First-principles data

With r2SCAN, we obtain for Sc2CH2 (space group P-3m1) an interband part of Im ε(ω) at a photon energy of 0.5 eV of 0.00, an interband part of Im ε(ω) at a photon energy of 0.75 eV of 0.00, an interband part of Im ε(ω) at a photon energy of 1 eV of 0.15, an interband part of Im ε(ω) at a photon energy of 1.25 eV of 2.3, an interband part of Im ε(ω) at a photon energy of 1.5 eV of 7.6 and an interband part of Im ε(ω) at a photon energy of 2 eV of 8.4.

Calculations on tetragonal TiNi₂Ir intermetallic (space group P4/mmm) with r2SCAN yield an interband part of Im ε(ω) at a photon energy of 0.5 eV of 25, an interband part of Im ε(ω) at a photon energy of 0.75 eV of 29, an interband part of Im ε(ω) at a photon energy of 1 eV of 34, an interband part of Im ε(ω) at a photon energy of 1.25 eV of 37, an interband part of Im ε(ω) at a photon energy of 1.5 eV of 37 and an interband part of Im ε(ω) at a photon energy of 2 eV of 58.

Calculations on tetragonal Rh₂AuIn intermetallic (space group P4/mmm) with r2SCAN yield an interband part of Im ε(ω) at a photon energy of 3 eV of 12 and an interband part of Im ε(ω) at a photon energy of 5 eV of 6.2.

With r2SCAN, we obtain for B2 RhGa an interband part of Im ε(ω) at a photon energy of 3 eV of 12 and an interband part of Im ε(ω) at a photon energy of 5 eV of 4.6.

Calculations on Sr3Ag2Ge4 (space group C2/m) with r2SCAN yield an interband part of Im ε(ω) at a photon energy of 0.5 eV of 19, an interband part of Im ε(ω) at a photon energy of 0.75 eV of 16, an interband part of Im ε(ω) at a photon energy of 1 eV of 19, an interband part of Im ε(ω) at a photon energy of 1.25 eV of 12, an interband part of Im ε(ω) at a photon energy of 1.5 eV of 13 and an interband part of Im ε(ω) at a photon energy of 2 eV of 12.

With r2SCAN, we obtain for orthorhombic Y₅RuPd₂ intermetallic (space group Pbam) an interband part of Im ε(ω) at a photon energy of 3 eV of 14 and an interband part of Im ε(ω) at a photon energy of 5 eV of 6.1.

Calculations on orthorhombic ZrPd₅Pt₂ intermetallic (space group Pbam) with r2SCAN yield an interband part of Im ε(ω) at a photon energy of 3 eV of 15 and an interband part of Im ε(ω) at a photon energy of 5 eV of 6.9.

Calculations on orthorhombic platinum beryllium silicide (PtBeSi) (space group Pnma) with r2SCAN yield an interband part of Im ε(ω) at a photon energy of 3 eV of 14 and an interband part of Im ε(ω) at a photon energy of 5 eV of 9.6.

With r2SCAN, we obtain for tetragonal Y₄RuAg₃ intermetallic (space group P4/mmm) an interband part of Im ε(ω) at a photon energy of 3 eV of 7.5 and an interband part of Im ε(ω) at a photon energy of 5 eV of 7.0.

With r2SCAN, we obtain for orthorhombic PtAg₅Zn₆ intermetallic (space group Immm) an interband part of Im ε(ω) at a photon energy of 0.5 eV of 99, an interband part of Im ε(ω) at a photon energy of 0.75 eV of 47, an interband part of Im ε(ω) at a photon energy of 1 eV of 17, an interband part of Im ε(ω) at a photon energy of 1.25 eV of 8.1, an interband part of Im ε(ω) at a photon energy of 1.5 eV of 5.0 and an interband part of Im ε(ω) at a photon energy of 2 eV of 2.7.

With r2SCAN, we obtain for orthorhombic Fe₃Zn₅ intermetallic (space group Cmmm) an interband part of Im ε(ω) at a photon energy of 3 eV of 12 and an interband part of Im ε(ω) at a photon energy of 5 eV of 10.

Calculations on Zr4InGaC2 (space group P-6m2) with r2SCAN yield an interband part of Im ε(ω) at a photon energy of 0.5 eV of 23, an interband part of Im ε(ω) at a photon energy of 0.75 eV of 23, an interband part of Im ε(ω) at a photon energy of 1 eV of 23, an interband part of Im ε(ω) at a photon energy of 1.25 eV of 18, an interband part of Im ε(ω) at a photon energy of 1.5 eV of 19 and an interband part of Im ε(ω) at a photon energy of 2 eV of 17.

With r2SCAN, we obtain for orthorhombic Y₄Ni₃Pd intermetallic (space group Pmm2) an interband part of Im ε(ω) at a photon energy of 3 eV of 11 and an interband part of Im ε(ω) at a photon energy of 5 eV of 5.5.

With r2SCAN, we obtain for tetragonal platinum indium germanide (Pt₆InGe) (space group P4/mmm) an interband part of Im ε(ω) at a photon energy of 3 eV of 20 and an interband part of Im ε(ω) at a photon energy of 5 eV of 7.9.

Calculations on rhombohedral Zn₄Ga₂Al intermetallic (space group R3̄m) with r2SCAN yield an interband part of Im ε(ω) at a photon energy of 0.5 eV of 84, an interband part of Im ε(ω) at a photon energy of 0.75 eV of 129, an interband part of Im ε(ω) at a photon energy of 1 eV of 102, an interband part of Im ε(ω) at a photon energy of 1.25 eV of 67, an interband part of Im ε(ω) at a photon energy of 1.5 eV of 46 and an interband part of Im ε(ω) at a photon energy of 2 eV of 25.

With r2SCAN, we obtain for orthorhombic TiNbMn intermetallic (space group Imma) an interband part of Im ε(ω) at a photon energy of 3 eV of 21 and an interband part of Im ε(ω) at a photon energy of 5 eV of 10.

With r2SCAN, we obtain for trigonal CaLaMg₂In₂ intermetallic (space group P3̄m1) an interband part of Im ε(ω) at a photon energy of 0.5 eV of 18, an interband part of Im ε(ω) at a photon energy of 0.75 eV of 36, an interband part of Im ε(ω) at a photon energy of 1 eV of 42, an interband part of Im ε(ω) at a photon energy of 1.25 eV of 31, an interband part of Im ε(ω) at a photon energy of 1.5 eV of 20 and an interband part of Im ε(ω) at a photon energy of 2 eV of 16.

With r2SCAN, we obtain for Ti4InBiN2 (space group P-6m2) an interband part of Im ε(ω) at a photon energy of 0.5 eV of 45, an interband part of Im ε(ω) at a photon energy of 0.75 eV of 41, an interband part of Im ε(ω) at a photon energy of 1 eV of 42, an interband part of Im ε(ω) at a photon energy of 1.25 eV of 30, an interband part of Im ε(ω) at a photon energy of 1.5 eV of 29 and an interband part of Im ε(ω) at a photon energy of 2 eV of 18.

With r2SCAN, we obtain for cubic TaNb₂W intermetallic (space group F4̄3m) an interband part of Im ε(ω) at a photon energy of 0.5 eV of 31, an interband part of Im ε(ω) at a photon energy of 0.75 eV of 12, an interband part of Im ε(ω) at a photon energy of 1 eV of 8.2, an interband part of Im ε(ω) at a photon energy of 1.25 eV of 10, an interband part of Im ε(ω) at a photon energy of 1.5 eV of 14 and an interband part of Im ε(ω) at a photon energy of 2 eV of 16.

With r2SCAN, we obtain for orthorhombic nickel beryllium boride (Ni₆Be₅B) (space group Cmmm) an interband part of Im ε(ω) at a photon energy of 0.5 eV of 48, an interband part of Im ε(ω) at a photon energy of 0.75 eV of 24, an interband part of Im ε(ω) at a photon energy of 1 eV of 17, an interband part of Im ε(ω) at a photon energy of 1.25 eV of 14, an interband part of Im ε(ω) at a photon energy of 1.5 eV of 13 and an interband part of Im ε(ω) at a photon energy of 2 eV of 14.

With r2SCAN, we obtain for WCo7 (space group P-6m2) an interband part of Im ε(ω) at a photon energy of 3 eV of 26 and an interband part of Im ε(ω) at a photon energy of 5 eV of 7.5.

With r2SCAN, we obtain for La4Mg3In (space group R-3m) an interband part of Im ε(ω) at a photon energy of 0.5 eV of 39, an interband part of Im ε(ω) at a photon energy of 0.75 eV of 25, an interband part of Im ε(ω) at a photon energy of 1 eV of 39, an interband part of Im ε(ω) at a photon energy of 1.25 eV of 33, an interband part of Im ε(ω) at a photon energy of 1.5 eV of 28 and an interband part of Im ε(ω) at a photon energy of 2 eV of 20.

With r2SCAN+rVV10, we obtain for vacancy-ordered double perovskite Rb₂PdI₆ an interband part of Im ε(ω) at a photon energy of 0.5 eV of 0.10, an interband part of Im ε(ω) at a photon energy of 0.75 eV of 3.5, an interband part of Im ε(ω) at a photon energy of 1 eV of 6.0, an interband part of Im ε(ω) at a photon energy of 1.25 eV of 13, an interband part of Im ε(ω) at a photon energy of 1.5 eV of 12 and an interband part of Im ε(ω) at a photon energy of 2 eV of 2.4.

Calculations on tetragonal platinum indium silicide (Pt₇InSi₂) (space group I4/mmm) with r2SCAN yield an interband part of Im ε(ω) at a photon energy of 3 eV of 12 and an interband part of Im ε(ω) at a photon energy of 5 eV of 7.2.